Formula & Functional & Remark & Distance to the nearest O atom (at its lowest site) [Å] & Height above the clean surface's outermost atom (at its lowest site) [Å] & Bader charge (at its lowest site) [e] & Magnitude of its Hirshfeld spin moment (at its lowest site) [μB] \\
\hline
single rhodium atom supported on bare m-HfO2(-111) & r²SCAN+rVV10 & the adatom is metastable, as it's lower once it enters or rearranges the surface & 2.03 & 0.57 & 0.10 & 0.87 \\